MACE-MPA-0 (machine-learned potential) gives ordered Hf₀.₂Zr₀.₈O₂ (No. 166) an atomic volume of 11 Å³/atom.
rSCAN predicts that B2 HfPt (No. 221) (remark: without LO-TO splitting) has a top zone-centre optical mode of 101 1/cm.
SevenNet-0 (machine-learned potential) gives In4Al2PSb5 (P3m1) a Voigt–Reuss–Hill shear modulus of 12.49 GPa, a Hill Young's modulus EH of 34.12 GPa, a C11 of 55.44 GPa, a C12 of 33.91 GPa, a C13 of 33.35 GPa and a C33 of 71.62 GPa.
MACE-MPA-0 (machine-learned potential) gives Si5GeN8 (Pm) (+4.5% biaxial strain in the (001) plane) an E_strain of 53.22 meV/atom and an average in-plane normal stress (+ tensile, − compressive) of 16.13 GPa.
HSE06 predicts that In3GaSe3S (P3m1) (-1% biaxial strain in the (0001) plane) has a calculated E_gap of 1.4 eV.
PW91 predicts that CaZrPd₄P₄ (No. 12) has a DOS within ~0.2 eV of EF of 0.343 states/eV per atom.
PBE gives AlCu (No. 221) a ΔEf of -0.2 eV atom⁻¹. Experimentally, AlCu (η2, C2/m) has a formation enthalpy of -39.9 kJ/mol.
PBE+D3(BJ) predicts that CdHgSSe (P3m1) has an atomic volume of 27 Å³/atom.